Simulation summary

| compound | case | theory | remark | result |
|---|---|---|---|---|
| an isolated pair of neutral S and Bi atoms | lowest electronic state found, relative to the separate atoms | scalar-relativistic CCSD(T) | not checked against measurements; lacks spin-orbit coupling, which matters here | interaction energy at a separation of 1.6 Å 11.90 eV; interaction energy at a separation of 1.8 Å 2.458 eV; interaction energy at a separation of 2 Å -1.537 eV |
| pair of neutral He and Mg atoms in vacuum | ΔE = E_pair − ΣE_atom, lowest electronic state identified | scalar-relativistic PBE0 | not checked against measurements | interaction energy at a separation of 3.25 Å 0.033 eV |
| pair of neutral P and Cu atoms in vacuum | ΔE = E_pair − ΣE_atom, lowest electronic state identified | scalar-relativistic CCSD(T) | not checked against measurements | interaction energy at a separation of 1.8 Å -1.120 eV; interaction energy at a separation of 2 Å -1.919 eV |
| pair of neutral Mn and Rh atoms in vacuum | ΔE = E_pair − ΣE_atom, lowest electronic state identified | scalar-relativistic PBE0 | not checked against measurements | interaction energy at a separation of 1.2 Å 37.81 eV; interaction energy at a separation of 1.3 Å 22.27 eV; interaction energy at a separation of 1.4 Å 13.21 eV; interaction energy at a separation of 1.5 Å 7.414 eV; interaction energy at a separation of 1.6 Å 3.637 eV; interaction energy at a separation of 1.8 Å 0.104 eV |
| pair of neutral Cd and Lu atoms in vacuum | ΔE = E_pair − ΣE_atom, lowest electronic state identified | scalar-relativistic CCSD(T) | not checked against measurements | interaction energy at a separation of 1.5 Å 31.51 eV; interaction energy at a separation of 1.6 Å 21.74 eV; interaction energy at a separation of 1.8 Å 10.75 eV; interaction energy at a separation of 2 Å 5.306 eV; interaction energy at a separation of 2.2 Å 2.466 eV; interaction energy at a separation of 2.4 Å 0.964 eV |
| pair of neutral C and Kr atoms in vacuum | ΔE = E_pair − ΣE_atom, lowest electronic state identified | scalar-relativistic Hartree-Fock | not checked against measurements | interaction energy at a separation of 0.9 Å 74.60 eV; interaction energy at a separation of 1 Å 47.15 eV; interaction energy at a separation of 1.1 Å 29.94 eV; interaction energy at a separation of 1.2 Å 19.25 eV; interaction energy at a separation of 1.3 Å 12.62 eV; interaction energy at a separation of 1.4 Å 8.482 eV |
| pair of neutral Be and Xe atoms in vacuum | ΔE = E_pair − ΣE_atom, lowest electronic state identified | scalar-relativistic CCSD(T) | not checked against measurements | interaction energy at a separation of 1 Å 60.44 eV; interaction energy at a separation of 1.1 Å 42.85 eV; interaction energy at a separation of 1.2 Å 30.37 eV; interaction energy at a separation of 1.3 Å 21.50 eV; interaction energy at a separation of 1.4 Å 15.25 eV; interaction energy at a separation of 1.5 Å 10.90 eV |
| pair of neutral Ti and Ba atoms in vacuum | ΔE = E_pair − ΣE_atom, lowest electronic state identified | scalar-relativistic MP2 | not checked against measurements | interaction energy at a separation of 2 Å 2.385 eV |
| pair of neutral Mg and Zn atoms in vacuum | ΔE = E_pair − ΣE_atom, lowest electronic state identified | scalar-relativistic LDA | not checked against measurements | interaction energy at a separation of 1.1 Å 37.44 eV; interaction energy at a separation of 1.2 Å 25.35 eV; interaction energy at a separation of 1.3 Å 17.78 eV; interaction energy at a separation of 1.4 Å 12.80 eV; interaction energy at a separation of 1.5 Å 9.384 eV; interaction energy at a separation of 1.6 Å 6.866 eV |
| pair of neutral Xe and W atoms in vacuum | ΔE = E_pair − ΣE_atom, lowest electronic state identified | scalar-relativistic PBE0 | not checked against measurements | interaction energy at a separation of 0.4 Å 8529.4 eV; interaction energy at a separation of 0.45 Å 5905.3 eV; interaction energy at a separation of 0.5 Å 4228.9 eV; interaction energy at a separation of 0.6 Å 2329.0 eV; interaction energy at a separation of 0.7 Å 1341.0 eV; interaction energy at a separation of 0.8 Å 798.6 eV |
| pair of neutral H and Xe atoms in vacuum | ΔE = E_pair − ΣE_atom, lowest electronic state identified | scalar-relativistic r²SCAN | not checked against measurements | interaction energy at a separation of 1.2 Å 7.197 eV; interaction energy at a separation of 1.3 Å 5.007 eV; interaction energy at a separation of 1.4 Å 3.538 eV; interaction energy at a separation of 1.5 Å 2.530 eV; interaction energy at a separation of 1.6 Å 1.822 eV; interaction energy at a separation of 1.8 Å 0.945 eV |
| pair of neutral S and Ni atoms in vacuum | ΔE = E_pair − ΣE_atom, lowest electronic state identified | scalar-relativistic CCSD(T) | not checked against measurements | interaction energy at a separation of 0.5 Å 857.4 eV; interaction energy at a separation of 0.7 Å 273.3 eV; interaction energy at a separation of 0.8 Å 152.4 eV; interaction energy at a separation of 0.9 Å 88.45 eV; interaction energy at a separation of 1 Å 53.42 eV; interaction energy at a separation of 1.1 Å 32.51 eV |
| pair of neutral Sn and Ba atoms in vacuum | ΔE = E_pair − ΣE_atom, lowest electronic state identified | scalar-relativistic PBE0 | not checked against measurements | interaction energy at a separation of 1.4 Å 67.98 eV; interaction energy at a separation of 1.5 Å 47.59 eV; interaction energy at a separation of 1.6 Å 33.15 eV; interaction energy at a separation of 1.8 Å 15.63 eV; interaction energy at a separation of 2 Å 6.877 eV; interaction energy at a separation of 2.2 Å 2.586 eV |
| an isolated pair of neutral Hg and Bi atoms | lowest electronic state found, relative to the separate atoms | scalar-relativistic ωB97M-V | not checked against measurements; lacks spin-orbit coupling, which matters here | interaction energy at a separation of 1.2 Å 180.1 eV; interaction energy at a separation of 1.3 Å 118.2 eV; interaction energy at a separation of 1.4 Å 77.34 eV; interaction energy at a separation of 1.5 Å 50.77 eV; interaction energy at a separation of 1.6 Å 33.40 eV; interaction energy at a separation of 1.8 Å 14.45 eV |
| pair of neutral Cl and Cu atoms in vacuum | ΔE = E_pair − ΣE_atom, lowest electronic state identified | scalar-relativistic Hartree-Fock | not checked against measurements | interaction energy at a separation of 1.8 Å -1.190 eV |
| pair of neutral N and Sc atoms in vacuum | ΔE = E_pair − ΣE_atom, lowest electronic state identified | scalar-relativistic r²SCAN | not checked against measurements | interaction energy at a separation of 0.9 Å 34.89 eV; interaction energy at a separation of 1 Å 18.26 eV; interaction energy at a separation of 1.1 Å 8.706 eV; interaction energy at a separation of 1.2 Å 2.977 eV; interaction energy at a separation of 1.3 Å -0.558 eV; interaction energy at a separation of 1.4 Å -2.694 eV |